First-principles data

HSE06-D3(BJ)//r2SCAN+rVV10 with a ωB97M-V cluster correction gives the etch step Cl2(g) → Cl (on the site's neighbour Si) + Cl (on the site's own Si), with the surface's Si-Si parted (the first reaction of Cl2 near the Si-O back bond of (*O)(*Si)(*SiCl)SiCl; O inserted in one of its back bonds) on Cl-terminated Si(100)-(2×1) (one Cl per dimer atom) (1.18 nm² slab model) (remark: r2SCAN+rVV10 missed its lab check on barriers; another bond may react more easily) an E_act (adsorbed reactants → TS) of 1.01 eV, an E_TS (relative to separated reactants) of 0.83 eV, a backward barrier of 3.30 eV and an overall activation energy (maximum energy increase from any state to any subsequent state) of 1.01 eV.

HSE06-D3(BJ)//r2SCAN+rVV10 with a CCSD(T) cluster correction predicts that the etch step (*O)3SiCl + HF(g) + NH3(g) → (*O)3SiF + HCl(g) + NH3(g) (HF replacing Cl, with NH3 as the proton's relay) on α-cristobalite SiO2(101) with 4.9 Cl per nm² (1.63 nm² cell) (remark: r2SCAN+rVV10 missed its lab check on barriers) has an E_act (adsorbed reactants → TS) of 0.33 eV, an E_TS (relative to separated reactants) of -0.49 eV and an overall E_a (max. rise from any state to a later one, incl. desorption) of 0.56 eV.

ωB97M-V//r2SCAN+rVV10 predicts that the reaction Mo(MeCp)(CO)2(NO) → Mo(MeCp)(CO)(NO)* + CO (Mo(MeCp)(CO)2(NO) = dicarbonyl(methylcyclopentadienyl)(nitrosyl)molybdenum) on amorphous Si3N4 with 4.3×10¹⁴ cm⁻² NH2 and 4.3×10¹⁴ cm⁻² NH (slab cell with a surface area of 1.16 nm²) (remark: r2SCAN+rVV10 missed its lab check on barriers; its edge-sharing tetrahedra may be unusually reactive; one patch of a glass that a learned potential made; the slab has a lower form) has a surface reaction barrier starting from the adsorbed state of 1.16 eV and an apparent activation energy relative to the separated reactants of 0.19 eV.

HSE06-D3(BJ)//r2SCAN+rVV10 gives the etch step (*Ge)2(*SiH)GeH + HCl(g) → (*Ge)2(*SiH)GeCl + H2(g) (HCl replacing H) on Si0.5Ge0.5(100)-(2×1), with one H on each dimer atom (1.22 nm² cell) (remark: r2SCAN+rVV10 missed its lab check on barriers; one random arrangement of the alloy) an E(TS) − E(adsorbed state) of 1.21 eV, an E_TS relative to the separated reactants of 0.97 eV, a reverse activation energy from the adsorbed products of 1.70 eV and an overall activation barrier including product desorption (maximum energy increase from any state to a subsequent one) of 1.21 eV.

r2SCAN+rVV10 predicts that the reaction Ru(PhEt)(Et-chd) → Ru(PhEt)* + Et-chd (Ru(PhEt)(Et-chd) = (1-ethyl-1,4-cyclohexadiene)(ethylbenzene)ruthenium) on amorphous Al2O3 surface bearing 7.2 OH groups per nm² (slab cell with a surface area of 1.11 nm²) (remark: this method missed its lab check on barriers; a lower path may exist; from a constrained structure, not a true saddle; one patch of a glass that a learned potential made; the slab has a lower form) has a surface reaction barrier starting from the adsorbed state of 2.57 eV and an apparent activation energy relative to the separated reactants of 1.36 eV.

rev-vdW-DF2//r2SCAN+rVV10 gives the reaction O-H* + TaCl5 → O-TaCl4* + HCl (first ligand exchange) on hydroxylated (001) surface of monoclinic HfO2, bearing 7.6 bridging OH groups per square nanometre (lateral cell area of 1.06 nm²) (remark: r2SCAN+rVV10 missed its lab check on barriers; a lower path may exist) a barrier height referenced to the adsorbed state of 0.67 eV, a TS energy vs. separated reactants of -1.18 eV and an effective energy barrier including the desorption step (largest climb from any state to any later state) of 0.67 eV.